Relaxed structures from a DFT study of these cases:
- a layer of atomic F on the Si/Ti-terminated TiSi(210) surface; axes b < c < a, 5.1 F atoms/nm²
- subsurface interstitial F under the Si/Ti-terminated TiSi(210) surface; axes b < c < a
- inward diffusion of F at the Si/Ti-terminated TiSi(210) surface; axes b < c < a
- outward diffusion of F at the Si/Ti-terminated TiSi(210) surface; axes b < c < a
- the transition state for diffusion of F into the Si/Ti-terminated TiSi(210) surface; axes b < c < a

They can include metastable forms, forms that only their symmetry keeps from distorting, and reference structures, such as a clean host or a free molecule. Many lattices were held, and may come from another functional. Learned potentials proposed many of the starting structures, and made any amorphous part.

A slab (5 F, 40 Si and 40 Ti atoms), relaxed in rev-vdW-DF2 with the first 24 atoms held:
85
Lattice="10.9641 0 0 -4.5495 8.8918 0 0 0 24" pbc="T T F"
Si 2.249 3.132 5.5
Si 7.063 4.437 5.5
Si -0.026 7.578 5.5
Si 4.788 8.883 5.5
Ti 0.701 1.08 5.642
Ti 4.493 4.382 5.642
Ti -1.574 5.526 5.642
Ti 2.218 8.828 5.642
Ti 3.853 1.25 6.136
Ti 8.75 2.393 6.136
Ti 1.578 5.696 6.136
Ti 6.475 6.839 6.136
Si 6.18 2.338 6.278
Si 0.03 3.644 6.278
Si 3.905 6.785 6.278
Si -2.245 8.089 6.278
Si -0.157 1.901 7.926
Si 4.657 3.206 7.926
Si -2.432 6.347 7.926
Si 2.382 7.652 7.926
Ti 2.087 3.151 8.068
Ti 6.984 4.295 8.068
Ti -0.188 7.597 8.068
Ti 4.709 8.741 8.068
Ti 1.446 0.033 8.573
Ti 6.352 1.154 8.583
Ti -0.832 4.476 8.575
Ti 4.074 5.598 8.573
Si 3.777 1.114 8.707
Si 8.593 2.417 8.712
Si 1.494 5.554 8.702
Si 6.316 6.85 8.688
Si 8.395 0.682 10.35
Si 2.266 1.999 10.359
Si 6.135 5.123 10.368
Si -0.029 6.424 10.361
Ti -0.316 1.912 10.516
Ti 4.577 3.081 10.508
Ti -2.597 6.378 10.494
Ti 2.263 7.517 10.469
Ti 5.529 7.715 10.947
Ti 7.753 3.24 11.024
Ti 1.678 4.393 10.999
Ti -0.582 8.846 11.009
Si 6.193 1.214 11.15
Si -0.886 4.324 11.142
Si 3.917 5.629 11.147
Si -3.145 8.799 11.117
F 4.396 7.772 12.731
Si -0.056 0.759 12.807
Si 3.729 3.91 12.798
Si -2.4 5.197 12.768
Si 1.46 8.356 12.779
Ti 2.203 1.869 12.946
Ti 8.247 0.779 12.962
Ti 6.007 5.07 12.967
Ti -0.088 6.307 12.953
Ti -2.832 7.652 13.318
Ti 5.385 2.055 13.435
Ti -0.715 3.148 13.413
Si 1.506 4.395 13.63
Ti 3.034 6.438 13.561
Si 3.854 0.011 13.654
Si 7.679 3.141 13.68
Si 5.863 7.296 14.176
Ti -0.22 0.665 15.306
Ti 3.582 3.927 15.318
Ti -2.483 5.092 15.28
Ti 1.356 8.358 15.308
Si 1.302 2.738 15.434
Si -0.983 7.187 15.377
Si 6.169 3.912 15.472
Si 3.934 8.353 15.629
Si 5.163 1.844 16.044
Si -0.951 3.127 16.022
Si -3.315 7.52 15.97
Ti 2.843 0.792 16.087
Ti 7.807 1.874 16.149
Ti 0.567 5.275 16.083
Si 2.898 6.294 16.149
Ti 5.457 6.155 16.502
F 2.671 0.794 17.87
F 7.761 1.833 17.937
F 0.356 5.395 17.862
F 5.651 5.978 18.264
